Computed values

a-InGaZnO4 (cooling rate 3 K/ps), O atom (neighbours Zn at 2.03 Å (which has 4 O), Ga at 2.04 Å (5 O), In at 2.13 Å (4 O), Ga at 2.30 Å (4 O); 2.44 Å from the defect) at an O vacancy (charge +1; the missing O was bonded to 1 Ga and 2 Zn; nearest metals Ga at 1.5 Å, Zn at 2.0 Å, Zn at 2.0 Å, Ga at 2.9 Å and Ga at 3.0 Å) / HSE06 on r2SCAN geometries (remark: a learned potential made the glass; this form is never the stable one in HSE06) / atomic s spin population ρ_s in the PAW sphere: 0.009 electrons / n_p↑ − n_p↓ within the atomic PAW sphere: 0.058 electrons